Calculated properties

According to DFT (PBEsol), PbAlGaO4 (Cc) has a mixing energy relative to PbGa₂O₄ and PbAl₂O₄ in the Ama2 structure of 4.301 meV per atom.